DFT results

Within PBEsol, Sr2SeTe in P4/mmm is found to have a volume of 33.0 Å³/atom.
monoclinic Rb₂HSeI in P2₁/m was studied in r2SCAN (remark: without LO-TO splitting), where its highest zone-center phonon equals 2368 cm-1.
L12 Rh₃Ta (+6.75% shear deformation between [110] and [001]) was studied in PET-OMat-S (machine-learned potential), where its energy relative to the unstrained cell equals 39.72 meV/atom and its shear stress equals 12.69 GPa.
In5N2P2As in Imm2 was studied in MACE-MPA-0 (machine-learned potential), where its bulk modulus equals 77 GPa.
In2GaAlP4 in P-4m2 was studied in SCAN0, where its calculated smallest direct gap equals 3.096 eV.
Within PET-OMat-S (machine-learned potential), orthorhombic Nb₂WTaP₄ in Fmm2 is found to have a lowest optical phonon at the zone centre (negative if imaginary) of 123.4 cm⁻¹.
tetragonal Au₂BaO₄ in I4₁/a (uniaxial [001] strain of +2.4%) was studied in PBEsol (remark: without LO-TO splitting), where its highest zone-center phonon equals 602 cm-1.
Within HSE06, orthorhombic Cu₂Cs₂Cl₂IBr in Amm2 (uniaxial [001] strain of +4.5%) is found to have a lowest optical phonon at the zone centre (negative if imaginary) of 35.16 cm⁻¹.
tetragonal In₂CuTi₂Zr in I4/mmm was studied in HSE06, where its volume equals 18.4 Å³/atom.
trigonal Mg₂SeTe in P3m1 was studied in r²SCAN+D3(BJ), where its calculated smallest direct gap equals 2.466 eV.
Within r2SCAN, trigonal barium metaantimonate in P3̄1m is found to have a mean lattice thermal conductivity at 300 K of 8.528 W/(m K), a lattice thermal conductivity across the c axis at 300 K of 10.71 W/(m K), a lattice thermal conductivity along the c axis at 300 K of 4.159 W/(m K) and a mean lattice thermal conductivity at 300 K with a single isotope of each element of 8.590 W/(m K).
Within M06-SX, rhombohedral InNaS₂ in R3m (at the lattice parameters of NaScS₂) is found to have a calculated smallest direct gap of 3.334 eV.
Within PBEsol, half-Heusler BiRhZr (+2% isotropic strain within the (001) plane) is found to have a volume of 21.9 Å³/atom.
cubic Be₄Se₃O in P4̄3m was studied in RPA@r²SCAN, where its formation energy equals -1.27 eV/atom.
orthorhombic Li₂RbSb in Amm2 was studied in HSE06, where its volume equals 31.1 Å³/atom.
Within r2SCAN, tetragonal AlPdRh₂ in P4/mmm is found to have a calculated band gap of 0.00 eV.